Computed values

3C-SiC in F4̄3m, Bi(C) defect, q = +1
functional: r2SCAN + T-matrix
remark: not checked against measurements; the defect's scattering is probably a little low; a charged defect's resonance can depend on the cell's size
f_res,min from the phonon scattering phase shifts, sharp or broad resonance: 3.1 THz